Simulation summary

compound, symmetry, system, method, remark, result
F-terminated m-HfO2(-111) (18.3 F nm⁻²), -, "reaction Hf* + 4 F* + NH3(g) → Hf vacancy + HfF4(NH3)(g) at a top Hf atom (originally bonded to 6 F; already out on the surface, 6.3 Å from its lattice site), on a reconstructed surface, cell area 1.31 nm²", HSE06-D3(BJ)//r2SCAN+rVV10, "not checked against measurements; the surface has many rebuilt forms, and lower ones may exist; the surface is metastable, as it has a lower form", overall reaction energy per atom removed 1.40 eV
the reaction Al(CH3)2* + CuI* → Al(CH3)2I* + Cu* on Al/Cu-terminated η2-CuAl(001) (axes b < c < a), -, -, rev-vdW-DF2, this method missed its lab check, activation barrier from the separately adsorbed reactants 0.72 eV
interstitially incorporated Ni in amorphous Zn2SiO4, -, averaged over the lowest-energy site in each cell, HSE06 on r2SCAN geometries, not checked against measurements; a learned potential made the glass, transition level above valence band (+3/+2) 0.35 eV; transition level above valence band (+2/+1) 3.21 eV
Mo(CO)6(ads) on bare β-phase Si3N4(0001), -, "molecular adsorption, coverage 0.67 nm⁻²", RPBE-D3//r2SCAN+rVV10, "not checked against measurements; the surface is metastable, as it has a lower form; at best metastable, as a reacted form is lower in r2SCAN+rVV10", adsorption energy (negative if bound) -3.95 eV
m-hafnium oxide, -, "W–Si defect pair (W_{Hf}–Si_{Hf}), total magnetization (μB): 2 for q = 0, 1 for q = -1, metastable minimum for q = -1", HSE06, -, transition level above valence band (0/-1) 5.07 eV; transition level below conduction band (0/-1) 0.65 eV
the reaction Hf(N(CH3)2)2Cp(NH)* + H* → Hf(N(CH3)2)Cp(NH)* + HN(CH3)2* on Hf/N-terminated HfN(100), -, -, harmonic transition-state theory on optB88-vdW//rev-vdW-DF2, "the same calculation in rev-vdW-DF2 missed its lab check on barriers; the barrier may be far too high, as the path may not begin at the reactant's lowest pose", "log10 of the forward rate constant in s⁻¹ (200 °C, per site at unit coverages) -8.8; log10 of the forward rate constant in s⁻¹ (300 °C, per site at unit coverages) -4.9; log10 of the forward rate constant in s⁻¹ (400 °C, per site at unit coverages) -2.2; log10 of the backward rate constant in s⁻¹ (300 °C, per site at unit coverages) -1.5"
m-zirconia, -, "Ca–C defect pair (Ca_{Zr}–C_{O}), charge +4, at a 3-fold site of O, C1 symmetry, local vibrational mode: the highest of 4", RPBE at r2SCAN's lattice, "its lab check passed, but had no case like this", harmonic wavenumber 1505 cm-1
Pt(CO)2/Pt(111) adsorption system, -, -, r2SCAN+rVV10//rev-vdW-DF2, the same calculation in rev-vdW-DF2 missed its lab check, "formation energy (against Pt(s), CH4(g), H2O(g) and H2(g)) 3.05 eV"
W(NtBu)2(NMe2)2 adsorbed on bare hexagonal La2O3(0001), -, "molecular adsorption, coverage 0.62 nm⁻²", rev-vdW-DF2//r2SCAN+rVV10, not checked against measurements, adsorption energy (negative if bound) -1.73 eV
OH-terminated α-cristobalite SiO2(101) with 4.9 OH nm⁻² as single silanols, -, "reaction Zn-O-H* + TiCl4 → Zn-O-TiCl3* + HCl (next cycle's ligand exchange; following O-H* + ZnMe2 → O-ZnMe* + CH4 and then O-ZnMe* + H2O → O-Zn(OH)* + CH4; the grafted Zn is bonded to one O and one OH of the surface), slab area 1.63 nm² per cell", rev-vdW-DF2//r2SCAN+rVV10, r2SCAN+rVV10 missed its lab check on barriers; other bonds change too, "activation barrier (from the start of the path) 0.87 eV; transition-state energy (relative to the separated reactants) -0.44 eV; reverse barrier (from the adsorbed products) 0.16 eV; overall barrier (largest rise from any state to a later one, desorption included) 0.99 eV"
the reaction SiHCl3* → SiHCl2* + Cl* on Si-terminated CoSi2(111) precovered with 16.1 Si per nm², -, 1.12 nm² cell, RPBE//rev-vdW-DF2, -, reverse activation barrier from the separately adsorbed products 1.67 eV; energy of the transition state relative to the gas-phase reactant 1.26 eV
dissociation of adsorbed AlI3 into adsorbed AlI2 and I on Al/Sc-terminated Al3Sc(111) with 16.4 preadsorbed Al atoms per nm², -, cell cross-section 1.16 nm^2, harmonic transition-state theory on optB88-vdW//rev-vdW-DF2, "the same calculation in rev-vdW-DF2 missed its lab check on clean surfaces' barriers; the surface itself rearranges; counts from the reactant's rearranged layer; may be too fast, as any rise to the separated fragments isn't counted", log10 of the reaction probability per collision from the gas (300 °C) 0.0
interstitial Cu at the Σ3 (112)[1-10] symmetric tilt grain boundary in rock-salt TiN, -, one segregated atom for every 0.88 nm² of boundary, RPBE, not checked against measurements, segregation energy from an interstitial site in bulk TiN (negative if bound) (most stable site) -5.64 eV
cleavage of the W–O bond by H3PO4 in water for the WO2(OH)-OWO2OH cluster model of WO3, -, "pathway other than the lowest located, new ligand first coordinates at the metal center, 2 additional waters treated explicitly, 1 molar etchant", ωB97M-V/SMD//B3LYP-D4, "this method missed its lab check; rough, as a constrained structure stands in for a saddle; the metal has fewer neighbors than in many solids, so may react far more easily than its film; the metal may hold too few waters; ωB97M-V's barriers on metals are below measured ones; forms with a further bridge, which can be much lower, were left out", Gibbs energy barrier at 25 °C (largest rise from the reactants or any minimum reached first) 45.4 kJ/mol
protonolysis reaction In(NH2)F2(g) + NH3(g) → In(NH2)2F(g) + HF(g), -, -, CCSD(T)//ωB97X-D3(BJ), -, reaction enthalpy at 298 K 35.4 kJ/mol
hydrogen-covered AlN(000-1), -, "reaction GaH(g) + H* → GaH2* (insertion in a surface bond) at a surface N atom, three-quarters of the surface atoms H-terminated, A = 1.00 nm² per cell", HSE06-D3(BJ)//r2SCAN+rVV10, not checked against measurements, adsorption energy before reaction (negative if bound) -1.63 eV; reaction energy (from the separated reactants to the product) -1.80 eV
"Pd_Al in γ-TiAl(110) (Al termination, depth 2.7 Å)", -, (hkl) based on the 4-atom cell, rev-vdW-DF2, -, height of Pd above the clean surface's top atoms -2.79 Å; displacement of Pd from the lattice site 0.06 Å; distance from Pd to the nearest Al 2.70 Å; distance from Pd to the nearest Ti 2.84 Å; Bader charge of Pd -1.95 e; largest displacement of a host atom 0.08 Å
Rh(CH2CHCH2)(CO)2_ads → Rh(CH2CHCH2)(CO)_ads + CO_ads on the Rh(211) slab (areal density of preadsorbed CO = 7.5 nm⁻²), -, cell cross-section 1.07 nm^2, rev-vdW-DF2, this method missed its lab check on clean surfaces' barriers; it binds differently on the clean surface, "energy of the transition state less that on the clean surface, both relative to the gas 2.01 eV"
Pca2_1 ZrO2 (001) slab in vacuum (6 cation layers), -, "P along [001], 1×2 supercell, 2 each of OH⁻ on the (+) polar surface and H⁺ on the (−) polar surface, Zr-site doping with 2 Gd plus 1 O vacancy per 53 Å² supercell, Gd in cation layer 1 counted from the (−) surface", one-shot HSE06 on r2SCAN+rVV10 orbitals and geometries, not checked against measurements; includes a lasting rearrangement of the host, solution energy (taking up bixbyite Gd2O3 and giving off monoclinic ZrO2) -0.383 eV per Gd
near-interface V_C at Al2O3/4H-SiC(0001), -, "site bound to 4 Si in 4H-SiC, 4.0 Å from interface 1, where its (0001) silicon face meets Al2O3", HSE06, one site in one model; this method missed its lab check, vertical level above valence band of 4H-SiC (charge +2 to +1) 2.09 eV; relaxation energy after the vertical transition (charge +2 to +1) 0.58 eV; vertical level above valence band of 4H-SiC (charge +1 to +2) 0.81 eV; relaxation energy after the vertical transition (charge +1 to +2) 0.70 eV; mass-weighted displacement ΔQ between the charge states (+2/+1) 2.2 amu^½ Å
clean InP(110) surface, -, "surface In atom (bonded to 3 P, and to F of the adsorbate; 0.3 Å below the adsorbate-free surface's top heavy atom) beside reacted ClF3 (split into Cl (on In and P), 2 × F (on In) and F (on P)), θ = 0.68 nm⁻²", r2SCAN+rVV10, other products may be lower, shortest bond length In-P 2.51 Å; longest bond length In-P 2.63 Å; bond length In-F (to the adsorbate) 2.14 Å
non-crystalline In–Ga–Zn oxide with [In]:[Ga]:[Zn] = 1:2:1, -, "Ga atom (bonded to 5 O; 3.66 Å from the defect) at an O vacancy (charge +2; the missing O was bonded to 2 In, 1 Ga and 1 Zn; nearest metals In at 2.3 Å, In at 2.5 Å, Ga at 2.5 Å, Zn at 2.5 Å and In at 3.3 Å)", r2SCAN, such values missed their lab check; a learned potential made the glass, quadrupole coupling C_Q of ⁷¹Ga 12.8 MHz; field-gradient asymmetry η 0.11
Al(CH3CH(CH2)CH3)2(Me-amd) adsorbed on Al/Cu-terminated θ-CuAl2(101), -, "Me-amd: N,N'-dimethylacetamidinate", r2SCAN+rVV10//rev-vdW-DF2, the same calculation in rev-vdW-DF2 missed its lab check on binding energies, harmonic free energy of adsorption at 10 Pa (200 °C) -0.18 eV; harmonic free energy of adsorption at 10 Pa (300 °C) 0.14 eV; harmonic free energy of adsorption at 10 Pa (400 °C) 0.47 eV
Al-vacancy defect near the interface of pseudomorphically strained Al0.5Ga0.5N on GaN(0001), -, "6.0 Å from interface 2 into the Al0.5Ga0.5N facing the N-polar (000-1) face of GaN, bonded to 4 N", TASK, one site in one model; the defect moves or rebonds away from this site; not converged with the cell's size; the same calculation in HSE06 missed its lab check, effective correlation energy U (charge +3) 1.08 eV
amorphous GaZnO_x (Ga/Zn = 1/2), -, "Ga atom (bonded to 4 O; 3.67 Å from the defect) at interstitial H (charge -1; as H on metal; nearest metals Zn at 1.6 Å, Zn at 1.7 Å, Ga at 2.5 Å, Zn at 2.9 Å and Zn at 2.9 Å)", HSE06 on r2SCAN geometries, such values missed their lab check; a learned potential made the glass; usually not the lowest form at this charge; includes a lasting rearrangement of the glass, quadrupole coupling C_Q of ⁷¹Ga -26.4 MHz
Ge4 S1 Se3, P-1, "Si at an interstitial site (Si_{i}), chemically ordered alloy", r2SCAN+rVV10, -, Bader charge of the Si atom (defect charge +4) 2.26 e; Bader charge of the Si atom (defect charge +2) 1.77 e; Bader charge of the Si atom (defect charge 0) 0.78 e; Bader charge of the Si atom (defect charge -2) 0.61 e
magnesium oxide, Fm-3m, "(2 1 0) slab, 15.9 Å thick slab, stepped cut, 4.20 × 9.38 Å surface cell, topmost O atom", r2SCAN, -, Bader charge -1.67 e; shortest O-Mg distance 2.033 Å
H-decorated V_N near the interface between SiO2 and the polar GaN surfaces, -, "3.9 Å inside GaN from interface 1, SiO2/GaN on the (0001) Ga face", HSE06, one site in one model; a metastable level; the passivant doesn't stay bonded at the defect; this method missed its lab check, transition level above valence band of GaN (+2/+1) 2.36 eV
ScAl, Pm-3m, "Ga migration by the vacancy mechanism, starting from Ga on Sc's site and a vacancy of Sc, whose lowest pair has Ga moved to Al's site", optB86b-vdW on r2SCAN geometries, "the same calculation in r2SCAN missed its lab check; the whole cell distorts, so it may depend on the cell's size; an upper bound", activation energy of diffusion at a fixed vacancy concentration 0.93 eV
amorphous InZnO_x (In/Zn = 1/3), -, "O atom (bonded to 3 In and 1 Zn; 2.88 Å from the defect) at interstitial H (charge -1; as H on metal; nearest metals Zn at 1.6 Å, In at 1.9 Å, Zn at 2.4 Å, Zn at 3.1 Å and Zn at 3.4 Å)", r2SCAN, "not checked against measurements; a learned potential made the glass; usually not the lowest form at this charge; without the cell's charged background, about 0.2 eV higher per unit of positive charge; with the core hole its sign may differ", initial-state O 1s binding-energy shift (relative to its element's mean in the defect-free film) 0.04 eV; initial-state O 1s binding-energy shift (relative to the same atom without the defect) -0.02 eV
Mn substituting for Al at the Σ9 (221)[1-10] symmetric tilt grain boundary in CsCl-type NiAl, -, 1.35 solute atoms per nm², LDA + Landauer transport, the same calculation in r2SCAN missed its lab check on pure metals' clean boundaries; a lower structure may exist; what a magnetic solute adds depends strongly on the functional; may not be converged, specific resistance added to the clean boundary's 0.040 fΩ m²; specific resistance 1.08 fΩ m²; mean electron reflection probability 53.4 %; Landauer conductance per area 0.4966 ×10¹⁵ S/m²
a-SiO2 (1 OH : 6 Si) with a single Ge interstitial, -, averaged over the lowest-energy site in each cell, HSE06 on r2SCAN geometries, not checked against measurements; the glass is a bond-switching model, transition level above valence band (+2/0) 3.16 eV